Simulation summary

compound & space group & functional & net spin moment (with spin-orbit coupling) [μB per formula unit] \\
\hline
Ta$_7$Te$_{12}$ & No. 12 & r²SCAN+rVV10 & 0.83 \\
Ti2TaSb & P4/mmm & r2SCAN & 0.27 \\
K$_2$Ta$_3$WO$_{12}$ & No. 166 & r2SCAN & 1.00 \\
K3Na2TlF9 & P-3m1 & r2SCAN & 1.00 \\
Ta$_2$Fe$_5$GaB$_2$ & No. 127 & r2SCAN & 1.20 \\
La$_5$Al$_2$Bi & No. 140 & r2SCAN & 0.96 \\
HfCr$_6$P$_4$ & No. 187 & r2SCAN & 0.69 \\
Sc$_5$IrIn$_4$ & No. 123 & r2SCAN & 0.49 \\